Simulation summary

Task: estimate the PBEsol ΔSCF on r2SCAN+rVV10 geometries result for a C atom (in C5H5Mg; bonded to H, 2 C and Mg; one of 3 alike) of the adsorbed product of the step N-H* + MgCp2 → N-Mg(C5H5)* + CpH on AlN(10-10), with one NH2 on each top Al and one H on each top N (coverage 1.08 per nm²) (remark: its lab check passed, but had no case like this; the product may have lower forms).
Answer: C 1s binding energy (referenced to the vacuum level of the adsorbate-free surface, calibrated to one measured line) 288.55 eV

Task: estimate the PBEsol ΔSCF on r2SCAN+rVV10 geometries result for a C atom (bonded to 3 H and C; 4.2 Å above the adsorbate-free surface's top heavy atom) of intact adsorbed ZnEt2 on clean W(110) (coverage 0.88 × 10¹⁴ cm⁻²) (remark: its lab check passed, but had no case like this; at best metastable, as a reacted form is lower; a charge-transfer final state, so the main line may lie higher).
Answer: C 1s core-level binding energy relative to EF (calibrated against one experimental peak) 284.32 eV

Q: What does PBEsol ΔSCF on r2SCAN+rVV10 geometries give for a C atom (in C6H16NSi; bonded to H, N and 2 C; one of 2 alike) of reacted SiH3(NiPr2) (split into C6H16NSi (on O) and H (on Zn)) on hydroxylated w-ZnO(0001) with a bridging OH coverage of 5.6 nm⁻² (coverage 0.92 × 10¹⁴ cm⁻²) (remark: its lab check passed, but had no case like this; the slab has an unscreened polarization field; the slab's own field lowers the top's lines by roughly 0.2 eV against the substrate's; other products may be lower)?
A: The C 1s binding energy (referenced to the vacuum level of the adsorbate-free surface, calibrated to one measured line) is 289.49 eV.

Q: What does r2SCAN ΔSCF on r2SCAN+rVV10 geometries give for a C atom (in a molecule with no bond to the surface; bonded to 3 H and C; one of 2 alike) of intact adsorbed SiMe3(NEt2) on amorphous Al₂O₃ surface with OH at an areal density of 7.2 nm⁻² (coverage 0.90 × 10¹⁴ cm⁻²) (remark: its lab check passed, but had no case like this; one small patch, and a learned potential made the glass; the surface is metastable, as it has a lower form)?
A: The C 1s binding energy (referenced to the vacuum level of the adsorbate-free surface, calibrated to one measured line) is 289.80 eV.

Q: What does PBEsol ΔSCF on r2SCAN+rVV10 geometries give for a C atom (bonded to 2 H, N and C; one of 2 alike) of intact adsorbed HNEt2 on (111) surface of iridium with 25% of its fcc hollows occupied by oxygen in a 2×2 superstructure (coverage 0.98 × 10¹⁴ cm⁻²) (remark: its lab check passed, but had no case like this)?
A: The C 1s core-level binding energy relative to EF (calibrated against one experimental peak) is 285.05 eV.

Q: What does r2SCAN ΔSCF on r2SCAN+rVV10 geometries give for a C atom (in a molecule with no bond to the surface; bonded to H, 2 C and Hf; one of 5 alike) of intact adsorbed HfCp(NMe2)3 on Ru(0001) surface with a monolayer of hydrogen adsorbed at fcc hollow sites (coverage 0.99 × 10¹⁴ cm⁻²) (remark: its lab check passed, but had no case like this; at best metastable, as a reacted form is lower; the hole is probably overscreened in this small cell; a charge-transfer final state, so the main line may lie higher)?
A: The C 1s core-level binding energy relative to EF (calibrated against one experimental peak) is 284.61 eV.

Q: What does r2SCAN ΔSCF on r2SCAN+rVV10 geometries give for a C atom (bonded to O, and to O and Hf of the surface) of intact adsorbed CO on bare m-HfO₂(001) surface (coverage 0.95 × 10¹⁴ cm⁻²) (remark: its lab check passed, but had no case like this; the surface is metastable, as it has a lower form; a bond of the surface opens; less sure, as electrons probably drifted into a level that the hole pulls down)?
A: The C 1s binding energy (referenced to the vacuum level of the adsorbate-free surface, calibrated to one measured line) is 293.17 eV.

Task: estimate the r2SCAN ΔSCF on r2SCAN+rVV10 geometries result for a C atom (bonded to 3 H and N; one of 4 alike) of intact adsorbed Zr(NEtMe)4 on bare Si(100) in the p(2×2) buckled-dimer reconstruction (coverage 0.42 × 10¹⁴ cm⁻²) (remark: its lab check passed, but had no case like this; partly dissociated, with a bond stretched by over 18%).
Answer: C 1s binding energy (referenced to the vacuum level of the adsorbate-free surface, calibrated to one measured line) 290.89 eV

Task: estimate the r2SCAN ΔSCF on r2SCAN+rVV10 geometries result for a C atom (in C6H15O6Si; bonded to 3 H and C; one of 3 alike) of the adsorbed product of the step O-Si(OEt)3* + O3 → O-Si(OEt)2(OCHMe-OOOH)* (earlier: Si(OEt)4 binds at O-H and loses OEt as EtOH) on hydroxylated α-cristobalite SiO₂(101) (single silanols, 4.9 OH/nm²) (coverage 0.61 × 10¹⁴ cm⁻²) (remark: its lab check passed, but had no case like this; the product may have lower forms).
Answer: C 1s binding energy (referenced to the vacuum level of the adsorbate-free surface, calibrated to one measured line) 290.74 eV

Task: estimate the PBEsol ΔSCF on r2SCAN+rVV10 geometries result for a C atom (bonded to H and 2 C, and to Zr of the surface; one of 3 alike) of intact adsorbed MgCp2 on bare m-ZrO₂(-111) surface (coverage 0.75 × 10¹⁴ cm⁻²) (remark: its lab check passed, but had no case like this; partly dissociated, with a bond stretched by over 18%).
Answer: C 1s binding energy (referenced to the vacuum level of the adsorbate-free surface, calibrated to one measured line) 289.06 eV

Task: estimate the PBEsol ΔSCF on r2SCAN+rVV10 geometries result for a C atom (in CF2; bonded to 2 F, and to N of the surface) of reacted CF4 (split into CF2 (on N) and 2 × F (on Si)) on bare β-Si₃N₄ (0001) surface (coverage 0.67 × 10¹⁴ cm⁻²) (remark: its lab check passed, but had no case like this; the surface is metastable, as it has a lower form; other products may be lower; less sure, as electrons probably drifted into a level that the hole pulls down).
Answer: C 1s binding energy (referenced to the vacuum level of the adsorbate-free surface, calibrated to one measured line) 296.09 eV

Q: What does PBEsol ΔSCF on r2SCAN+rVV10 geometries give for a C atom (bonded to 3 H and O) of intact adsorbed MeOH on bare (11-20) face of 4H-SiC (coverage 0.93 × 10¹⁴ cm⁻²) (remark: at best metastable, as a reacted form is lower; less sure, as electrons probably drifted into a level that the hole pulls down)?
A: The C 1s binding energy (referenced to the vacuum level of the adsorbate-free surface, calibrated to one measured line) is 292.06 eV and the C 1s chemical shift referenced to the substrate's own C 1s line is 3.96 eV.

Task: estimate the HSE06 ΔSCF on r2SCAN+rVV10 geometries result for a C atom (bonded to H and 2 C; one of 2 alike) of intact adsorbed thiophene on clean (101) face of TiO₂ in the anatase structure (coverage 0.86 × 10¹⁴ cm⁻²) (remark: its lab check passed, but had no case like this).
Answer: C 1s binding energy (referenced to the vacuum level of the adsorbate-free surface, calibrated to one measured line) 290.12 eV

Task: estimate the r2SCAN ΔSCF on r2SCAN+rVV10 geometries result for a C atom (bonded to 3 H and N; one of 6 alike) of intact adsorbed ZrCp(NMe2)3 on clean GaAs(110) (coverage 0.74 × 10¹⁴ cm⁻²) (remark: its lab check passed, but had no case like this).
Answer: C 1s binding energy (referenced to the vacuum level of the adsorbate-free surface, calibrated to one measured line) 290.62 eV

Q: What does r2SCAN ΔSCF on r2SCAN+rVV10 geometries give for a C atom (bonded to H and 2 C; C-C 1.38 to 1.43 Å) of intact adsorbed Ru(EtCp)2 on clean Si₀.₅Ge₀.₅(100)-p(2×2) with buckled dimers (coverage 0.82 × 10¹⁴ cm⁻²) (remark: its lab check passed, but had no case like this; one random arrangement of the alloy; partly dissociated, with a bond stretched by over 18%; less sure, as electrons probably drifted into a level that the hole pulls down)?
A: The C 1s binding energy (referenced to the vacuum level of the adsorbate-free surface, calibrated to one measured line) is 289.09 eV.